PET-MAD-S 1.6 (machine-learned potential) gives LiVN2 [I-42d] a minimum optical phonon frequency ω_min at the Γ point (imaginary modes negative) of 253.0 1/cm.

r2SCAN+D3(BJ) gives CdI2-type SiS2 [P-3m1] (+1.5% biaxial strain in the (0001) plane) a minimum optical phonon frequency ω_min at the Γ point (imaginary modes negative) of 239.5 1/cm.

PET-MAD-S 1.6 (machine-learned potential) gives L12 TaIr3 (pressure: 8 GPa) a minimum optical phonon frequency ω_min at the Γ point (imaginary modes negative) of 145.3 1/cm.

SevenNet-0 (machine-learned potential) predicts that orthorhombic In3GaS4 [#63] has a minimum optical phonon frequency ω_min at the Γ point (imaginary modes negative) of -25.37 1/cm.

hybrid DFT (HSE06) predicts that orthorhombic Co2CuAl3 [#65] has a minimum optical phonon frequency ω_min at the Γ point (imaginary modes negative) of 92.70 1/cm.

DFT-PBEsol gives YNi2Ga [R-3m] a minimum optical phonon frequency ω_min at the Γ point (imaginary modes negative) of 113.9 1/cm, a phonon-limited in-plane resistivity ρ_ab at 300 K of 9.933 μΩ-cm, a phonon-limited electrical resistivity ρ_c at 300 K of 29.20 μΩ-cm, an electron-phonon coupling strength λ of 0.355 and an electron mean free path at 300 K of 7.499 nm.

hybrid DFT (HSE06) predicts that open-framework Si (Si24) [Cmcm] (+1% biaxial strain in the (010) plane, other dimensions held) has a minimum optical phonon frequency ω_min at the Γ point (imaginary modes negative) of 64.22 1/cm.

rVV10 predicts that tetragonal Cu2CrS4 [#111] (+1% (001) biaxial strain) has a minimum optical phonon frequency ω_min at the Γ point (imaginary modes negative) of 89.60 1/cm.

SevenNet-l3i5 (machine-learned potential) predicts that rhombohedral Mg2RuGa3 [#166] (-2% (0001) biaxial strain) has a minimum optical phonon frequency ω_min at the Γ point (imaginary modes negative) of 40.54 1/cm.

PET-OMat-S (machine-learned potential) predicts that trigonal AlWCN [#156] has a minimum optical phonon frequency ω_min at the Γ point (imaginary modes negative) of 114.6 1/cm.

SevenNet-l3i5 (machine-learned potential) gives monoclinic Sr2Bi2O2Te3 [#12] a minimum optical phonon frequency ω_min at the Γ point (imaginary modes negative) of 34.75 1/cm.

DFT-PBEsol gives hexagonal Cu3Sn [#194] (+3% (11-20) biaxial strain) a minimum optical phonon frequency ω_min at the Γ point (imaginary modes negative) of 86.36 1/cm.

DFT-PBEsol gives tetragonal Ti3Cu2Pd [#123] a minimum optical phonon frequency ω_min at the Γ point (imaginary modes negative) of 85.66 1/cm.

PET-OMat-S (machine-learned potential) gives rhombohedral RbCO3 [#167] ((11-20) plane strained biaxially by -3.6%, remaining dimensions unchanged) a minimum optical phonon frequency ω_min at the Γ point (imaginary modes negative) of -34.29 1/cm.

DFT (r2SCAN) predicts that tetragonal Sc3YAlN5 [#107] has a minimum optical phonon frequency ω_min at the Γ point (imaginary modes negative) of -213.6 1/cm.

DFT-PBEsol predicts that tetragonal TaNb3 [#129] has a minimum optical phonon frequency ω_min at the Γ point (imaginary modes negative) of 22.13 1/cm, a phonon-limited in-plane resistivity ρ_ab at 300 K of 18.36 μΩ-cm, a phonon-limited electrical resistivity ρ_c at 300 K of 19.65 μΩ-cm, an electron-phonon coupling strength λ of 1.204 and an electron mean free path at 300 K of 2.616 nm.